Simulation summary

The (101) surface of Sr3SnS4 (space group I4/mmm) (ending in SnS over SrS and, on the other side, ending in SrS over SrS and SrS) was studied in r2SCAN+rVV10, where its γ_avg equals 0.69 J/m^2 and its directionally averaged mean tensile surface stress f equals 0.4 N/m. The (1 0 1) surface plane of NaV₃(PO₄)₃ (space group Ima2) (top layer O, then V and 5 O and, on the other side, top layer V, then O) was studied in DFT-r2SCAN, where its γ_avg equals 0.89 J/m^2 and its directionally averaged mean tensile surface stress f equals 0.2 N/m. Within DFT-r2SCAN, the (110) surface of BaSi6ON8 (space group Imm2) (ending in half a plane of Ba over N) is found to have a γ_avg of 1.79 J/m^2, an occupied surface-state energy referenced to the valence band top of 0.23 eV, an unoccupied surface-state position below the conduction band edge of 0.89 eV and a directionally averaged mean tensile surface stress f of -0.3 N/m. Within DFT-r2SCAN, the (1 0 0) surface plane of Y₆In₂O (space group Fm3̄m) (top layer Y₂In₂, then Y₄O and, on the other side, top layer Y₄O, then Y₂In₂) is found to have a γ_avg of 1.01 J/m^2 and a directionally averaged mean tensile surface stress f of 1.7 N/m. The (1 0 0) surface plane of SrCaZnIn (space group F4̄3m) (top layer half a layer of SrCa, then ZnIn) was studied in DFT-r2SCAN, where its γ_avg equals 0.84 J/m^2 and its directionally averaged mean tensile surface stress f equals 1.1 N/m. The (10-11) surface of CoNi7 (space group P-6m2) (ending in CoNi over 2 Ni and, on the other side, ending in 2 Ni over 2 Ni and 2 Ni) was studied in DFT-r2SCAN, where its γ_avg equals 2.46 J/m^2 and its directionally averaged mean tensile surface stress f equals 2.0 N/m. Within DFT-r2SCAN, the (0 0 1) surface plane of Bi₅Ir₂O₁₂ (space group C2/m) (top layer Bi, then 2 O and, on the other side, top layer BiO₂, then 2 O) is found to have a γ_avg of 0.37 J/m^2 and a directionally averaged mean tensile surface stress f of 0.1 N/m. The (2 1 1) surface plane of SrMgSi₂P₄ (space group I4̄) (top layer Mg, then Sr and, on the other side, top layer P, then Si) was studied in DFT-r2SCAN, where its γ_avg equals 0.70 J/m^2 and its directionally averaged mean tensile surface stress f equals 0.6 N/m. The (1 1 1) surface plane of ordered Hf₁.₅Zr₀.₅Ga (space group Fmm2) (top layer Hf, then Ga and Zr and, on the other side, top layer Hf, then Ga, Hf and Zr) was studied in DFT-r2SCAN, where its γ_avg equals 1.95 J/m^2 and its directionally averaged mean tensile surface stress f equals 2.0 N/m. The (0001) surface plane of LaScPt₂Si₂ (space group P3̄m1) (top layer PtSi, then Sc and, on the other side, top layer La, then PtSi) was studied in DFT-r2SCAN, where its γ_avg equals 1.52 J/m^2 and its directionally averaged mean tensile surface stress f equals 1.2 N/m. Within r2SCAN+U, the (1 0 0) surface plane of Ba₃Ti₄O₉ (space group C2) (top layer O, then BaO and, on the other side, top layer Ba, then Ti) is found to have a γ_avg of 0.92 J/m^2, an occupied surface-state energy referenced to the valence band top of 0.32 eV and a directionally averaged mean tensile surface stress f of 0.9 N/m. Within DFT-r2SCAN, the (1 0 0) surface plane of Mg₃HfRh₄ (space group P4/mmm) (top layer Mg₂Rh₂, then MgHfRh₂ and, on the other side, top layer MgHfRh₂, then Mg₂Rh₂) is found to have a γ_avg of 1.87 J/m^2 and a directionally averaged mean tensile surface stress f of 1.5 N/m. Within DFT-r2SCAN, the (1 1 0) surface plane of type-I clathrate Ba₄Si₂₃ (top layer BaSi₂ (out of BaSi₄), then 2 Si and, on the other side, top layer 2 Si (out of BaSi₄), then 2 Si) is found to have a γ_avg of 0.51 J/m^2 and a directionally averaged mean tensile surface stress f of 0.9 N/m. The (0 0 1) surface plane of SrPd₂Bi₂ (space group P4/nmm) (top layer half a layer of Sr, then Bi and, on the other side, top layer half a layer of Sr, then Pd) was studied in r2SCAN+rVV10, where its γ_avg equals 1.04 J/m^2 and its directionally averaged mean tensile surface stress f equals 0.0 N/m. The (0 0 1) surface plane of ZnMnHfS₄ (space group Imma) (top layer half a layer of Zn, then 2 S and, on the other side, top layer half a layer of Zn, then Hf₂S₄) was studied in DFT-r2SCAN, where its γ_avg equals 0.71 J/m^2 and its directionally averaged mean tensile surface stress f equals 1.2 N/m. Within DFT-r2SCAN, the (101̄1) surface plane of rhombohedral Mn₅Al₈ (top layer Mn₂Al, then MnAl₂ and, on the other side, top layer Al, then 2 Al) is found to have a γ_avg of 1.37 J/m^2 and a directionally averaged mean tensile surface stress f of 1.0 N/m. The (110) surface of Sr2SnO4 (space group P42/ncm) (ending in Sr2SnO4 over O and, on the other side, ending in O over Sr) was studied in DFT-r2SCAN, where its γ_avg equals 1.08 J/m^2, its occupied surface-state energy referenced to the valence band top equals 0.45 eV, its unoccupied surface-state position below the conduction band edge equals 0.63 eV and its directionally averaged mean tensile surface stress f equals 1.1 N/m. The (011̄1) surface plane of Ba₃SrTa₂O₉ (space group P3̄m1) (top layer BaO, then Ba and, on the other side, top layer Ba, then O) was studied in DFT-r2SCAN, where its γ_avg equals 0.90 J/m^2 and its directionally averaged mean tensile surface stress f equals 0.3 N/m. Within DFT-r2SCAN, the (101̄1) surface plane of CuPt-ordered In₀.₅Ga₀.₅P (top layer P, then In and, on the other side, top layer Ga, then P) is found to have a γ_avg of 0.93 J/m^2 and a directionally averaged mean tensile surface stress f of 0.5 N/m. Within DFT-r2SCAN, the (1 0 0) surface plane of tau-Nb₂Co₂₁B₆ (top layer 4 Co, then 4 Co and B and, on the other side, top layer Co₅B₄, then 4 Co) is found to have a γ_avg of 3.00 J/m^2 and a directionally averaged mean tensile surface stress f of 1.6 N/m. Within DFT-r2SCAN, the (0 1 0) surface plane of ordered Hf₁.₅Zr₁.₅In (space group Pmmm) (top layer Hf₂Zr₂, then HfZrIn₂ and, on the other side, top layer HfZrIn₂, then Hf₂Zr₂) is found to have a γ_avg of 1.78 J/m^2 and a directionally averaged mean tensile surface stress f of 2.2 N/m. Within DFT-r2SCAN, the (1 1 1) surface plane of Cr3Si-type V₃Ge (top layer Ge, then 3 V and, on the other side, top layer 3 V, then Ge) is found to have a γ_avg of 2.50 J/m^2 and a directionally averaged mean tensile surface stress f of 1.9 N/m. The (0 1 1) surface plane of HfTi₂Mn (space group Immm) (top layer Ti, then Mn and, on the other side, top layer Hf, then Ti) was studied in DFT-r2SCAN, where its γ_avg equals 2.35 J/m^2 and its directionally averaged mean tensile surface stress f equals 2.1 N/m. Within DFT-r2SCAN, the (1 0 1) surface plane of MnIr₄ (space group I4/m) (top layer Mn, then Ir and, on the other side, top layer Ir, then Ir, Ir and Ir) is found to have a γ_avg of 2.80 J/m^2 and a directionally averaged mean tensile surface stress f of 1.7 N/m. Within DFT-r2SCAN, the (101̄1) surface plane of Ti₈CN₄ (space group R3̄m) (top layer 2 N, then 4 Ti and, on the other side, top layer 4 Ti, then CN₂) is found to have a γ_avg of 2.99 J/m^2 and a directionally averaged mean tensile surface stress f of 0.0 N/m. The (1 1 1) surface plane of cubic trivanadium silicide (top layer Si, then 3 V and, on the other side, top layer 3 V, then Si) was studied in DFT-r2SCAN, where its γ_avg equals 2.71 J/m^2 and its directionally averaged mean tensile surface stress f equals 1.9 N/m. Within DFT-r2SCAN, the (2 0 1̄) surface plane of Ca₃Zn₂Al₄ (space group C2/m) (top layer Ca, then Zn and, on the other side, top layer Zn, then Ca) is found to have a γ_avg of 0.99 J/m^2 and a directionally averaged mean tensile surface stress f of 1.1 N/m. The (0001) surface plane of copper gallium ditelluride (space group R3m) (top layer Cu, then Te and, on the other side, top layer Te, then Ga) was studied in r2SCAN+rVV10, where its γ_avg equals 0.30 J/m^2 and its directionally averaged mean tensile surface stress f equals 0.0 N/m. The (1 1 0) surface plane of Nb₆InSb (space group Pm3̄) (top layer half a layer of InSb, then 2 Nb) was studied in DFT-r2SCAN, where its γ_avg equals 2.10 J/m^2 and its directionally averaged mean tensile surface stress f equals 3.4 N/m. The (0 0 1) surface plane of EuIrSi₃ (space group I4mm) (top layer Ir, then 2 Si and, on the other side, top layer Eu, then Si) was studied in DFT-r2SCAN, where its γ_avg equals 1.70 J/m^2 and its directionally averaged mean tensile surface stress f equals 1.1 N/m. The (0 0 1) surface plane of Ti₆NbZn₅ (space group Cmmm) (top layer 3 Ti, then NbZn₂ and, on the other side, top layer 3 Zn, then 3 Ti) was studied in DFT-r2SCAN, where its γ_avg equals 1.88 J/m^2 and its directionally averaged mean tensile surface stress f equals 2.3 N/m. The (0 0 1) surface plane of Y₆C₂PSe₃ (space group C2/m) (top layer P, then Y and, on the other side, top layer Y, then Se) was studied in DFT-r2SCAN, where its γ_avg equals 1.68 J/m^2 and its directionally averaged mean tensile surface stress f equals 1.0 N/m.